First-principles data

Within r2SCAN, tetragonal CaIrIn6 (P4/mmm) is found to have a DOS(EF) (with SOC) of 0.38 per eV per atom.